Simulation summary

B1 calcium telluride (001), t_film = 15.7 Å / WC (remark: doubtful: it includes the strain energy of another functional's geometry) / specific surface energy 0.38 J m⁻²
trigonal KTlCl2 (10-10) (P-3m1, trigonal), t_film = 3.7 Å / GGA-PBEsol / specific surface energy 0.17 J m⁻²
W (tungsten), (111) face, t_film = 10.9 Å / MACE-MPA-0 (machine-learned potential) / specific surface energy 3.99 J m⁻²; vs experiment: W (Im-3m): mean surface energy = 2.8 J/m² (solid-vapor surface)
orthorhombic K2NaAlAs2 (010) (Ibam, orthorhombic), t_film = 15.1 Å / DFT-LDA (remark: doubtful: it includes the strain energy of another functional's geometry) / specific surface energy 0.24 J m⁻²
monoclinic PtCu5 (100) (C2/m, monoclinic), t_film = 10.5 Å / MEAM (force field) / specific surface energy 1.26 J m⁻²
monoclinic IrCoGeSi (001) (P21, monoclinic), t_film = 9.4 Å / GGA-PBEsol / specific surface energy 2.23 J m⁻²
Zr2Si3Ge (C2), (100) surface, 6.7 Å film / DFT-LDA (remark: doubtful: it includes the strain energy of another functional's geometry) / specific surface energy 1.88 J m⁻²
orthorhombic W2GeSi3 (010) (Amm2, orthorhombic), t_film = 9.2 Å / GGA-PBE / specific surface energy 2.06 J m⁻²
CuH (P63mc), (10-10) surface, 9.8 Å film / GGA-PBE (remark: doubtful: it includes the strain energy of another functional's geometry) / specific surface energy 0.61 J m⁻²
trigonal CO2 (carbon dioxide) (P3121, trigonal), (0001) face, t_film = 6.1 Å / GGA-PBEsol / specific surface energy -0.78 J m⁻²
layered lithium niobite (11-20), t_film = 7.2 Å / MACE-MPA-0+D3(BJ) (machine-learned potential) / specific surface energy 1.99 J m⁻²
SnSiO4 (Cmmm), (010) surface, 16.1 Å film / GGA-PBE (remark: doubtful: it includes the strain energy of another functional's geometry) / specific surface energy 1.15 J m⁻²
rhombohedral GaScN2 (11-20) (R3m, rhombohedral), t_film = 6.6 Å / GGA-PBEsol / specific surface energy 1.49 J m⁻²
La2Rh2Cd (P4/mbm), (100) surface, 7.6 Å film / GGA-PBEsol / specific surface energy 1.05 J m⁻²
CdI2-type palladium ditelluride (10-10), t_film = 10.5 Å / GGA-PBEsol / specific surface energy 0.53 J m⁻²
trigonal WAlN2 (11-20) (P3m1, trigonal), t_film = 8.9 Å / GGA-PBEsol / specific surface energy 1.49 J m⁻²
orthorhombic Nb2O5 (niobium(V) oxide) (Pmmn, orthorhombic), (010) face, t_film = 6.4 Å / PET-OMat-S (machine-learned potential) / specific surface energy 0.61 J m⁻²
monoclinic CuIn2 (010) (C2/m, monoclinic), t_film = 8.6 Å / GGA-PBE (remark: doubtful: it includes the strain energy of another functional's geometry) / specific surface energy 0.44 J m⁻²
orthorhombic HfTiSi2 (100) (Pmn21, orthorhombic), t_film = 3.7 Å / PET-MAD-S 1.6 (machine-learned potential) / specific surface energy 1.98 J m⁻²
orthorhombic Ga4AlSb5 (100) (Imm2, orthorhombic), t_film = 6.5 Å / revTPSS (remark: doubtful: it includes the strain energy of another functional's geometry) / specific surface energy 0.54 J m⁻²
orthorhombic TiW2 (100) (Fmmm, orthorhombic), t_film = 7.8 Å / GGA-PBEsol / specific surface energy 3.34 J m⁻²
Ni (Fm-3m), (111) surface, 8.0 Å film / GGA-PBE (remark: doubtful: it includes the strain energy of another functional's geometry) / specific surface energy 1.93 J m⁻²; vs experiment: Ni (Fm-3m): mean surface energy = 2.28 J/m² (crystal-vapor)
hexagonal AgAl (11-20) (P-6m2, hexagonal), t_film = 4.4 Å / GGA-PBE (remark: doubtful: it includes the strain energy of another functional's geometry) / specific surface energy 0.95 J m⁻²
w-BN (P63mc), (10-10) surface, 6.6 Å film / GGA-PBE / specific surface energy -0.61 J m⁻²